DFT results

At the HSE06 on r2SCAN geometries level, an In atom (bonded to 6 O; 2.73 Å from the defect) at an O vacancy holding two H (charge +2; as one H on metal and a hydroxyl; the missing O was bonded to 3 In and 1 Ga; nearest metals In at 2.1 Å, Ga at 2.2 Å, In at 2.2 Å, In at 2.5 Å and In at 3.4 Å) in amorphous In-Ga oxide (In:Ga = 3:1) (remark: such values missed their lab check, which had only other elements; a learned potential made the glass; the sign means little, as η is near 1) shows a ¹¹⁵In C_Q of 201 MHz. According to r2SCAN+rVV10, the reaction Si-N + CH3OH → Si-OCH3 + H-N of one molecule with one Si-N bond in amorphous SiOCN with 11% H (modelled as Si40O40N18C10H14) (at one 1.72 Å bond picked for a low transition state, with the attacked Si bonded to 1 O and 3 N, and the leaving N to 1 H and 2 Si at angles of 116° and 116° to the bond) (remark: this method missed its lab check on reaction energies; the glass is a bond-switching model; the attacked bond doesn't fully break) has a Gibbs free energy of reaction at 25 °C with each gas at 1 bar of -0.07 eV, a Gibbs free energy of reaction at 400 °C with each gas at 1 bar of 0.59 eV and a Gibbs free energy of reaction at 900 °C with each gas at 1 bar of 1.44 eV. According to HSE06 ΔSCF on r2SCAN geometries, a Zn atom (with a share of the trapped electrons; neighbours O at 1.94, 2.02 and 2.06 Å; nearest metal Zn at 2.38 Å; 2.4 Å from the defect) at interstitial H (charge -1; as a hydroxyl; nearest metals Zn at 2.3 Å, Zn at 2.3 Å, Zn at 2.4 Å, Zn at 2.4 Å and Zn at 2.5 Å) in amorphous gallium zinc oxide with an atomic Ga:Zn ratio of 1:5 (remark: not checked against measurements; a learned potential made the glass; it may ionize in a larger cell; metals trap two of the electrons, and in HSE06 such forms are almost never as stable as charge +1; includes a lasting rearrangement of the glass; without the cell's charged background, about 0.2 eV higher per unit of positive charge) has a ΔBE(Zn 2p) relative to the Zn mean in the defect-free film of -0.68 eV. According to r²SCAN, Cl incorporated on the As sublattice in GaAs (net spin 1 μB at charge +1 and 0 μB at charge 0) (remark: one charge is never the lowest (negative U); one vibration describes it poorly; from an extrapolated curve; such barriers missed their lab check, and real ones can be far lower) has a Marcus barrier height for electron trapping at the defect with charge +1 of 0.11 eV, a classical barrier for hole capture at charge state 0 (configuration-coordinate diagram) of 0.09 eV and an activation barrier for capture of a hole at charge 0, Marcus model of 0.00 eV. At the rev-vdW-DF2 level, solid Cr(C16H22Si2) (C16H22Si2 has SMILES C[Si](C)(c1ccccc1)[Si](C)(C)c1ccccc1) (molecular crystal, space group Pnma, 4 formula units per primitive cell) (remark: this method missed its lab check on differences between like compounds; probably too high, as the crystal has no thermal expansion or disorder; a very soft mode may overstate the entropy and pressure) shows a subl. entropy (298 K, 1 bar) of 227 J/(mol K). According to DD-r2SCAN, the Ti–H complex (Ti_Al–H_i) in AlN (net spin 1 μB at charge +1 and 0 μB at charge 0, in a metastable form at charge 0) (remark: one charge is never the lowest (negative U); a lower electronic state was found; such values missed their lab check) has an Eem for electron capture at q = +1 (vertical, if radiative) of 0.31 eV, an optical ionization energy (vertical) for electron detrapping from charge 0 of 2.08 eV, a photon energy of vertical emission on hole capture at charge 0, if radiative of 4.57 eV and a vertical absorption energy for exciting a valence band electron to the defect at charge +1 of 6.34 eV. At the r2SCAN+rVV10 level, Au_2 adsorbed on pristine rutile TiO2(110) (lowest form found, unreacted with the surface) (remark: this method missed its lab check; depends on the slab's thickness) shows an energy released per atom when isolated adatoms aggregate into the cluster (positive if exothermic) of 1.29 eV, an energy required to detach a single atom from the cluster onto the bare surface as an isolated adatom of 2.57 eV, an E/atom above the bulk metal of 1.49 eV and an Eb = (E_slab + n E_atom − E_cluster/slab)/n of 2.33 eV. According to rev-vdW-DF2, the band of the symmetric Si-O stretch of O bonded to two Si (mixed with the symmetric Si-C stretch of CH3 bonded to Si; motion of the slab's own bonds; one mode per cell) at the reacting site after the step O-H* + SiMe2(NMe2)2 → O-SiMe2(NMe2)* + HNMe2 on α-cristobalite SiO2(101) with 4.9 single silanols per nm² (1.6 nm² cell) (remark: not checked against measurements; the product may have lower forms; less sure, as it couples to atoms that were held) has an integrated IR absorption intensity per cell, polarised along the surface normal of 0.2 km/mol.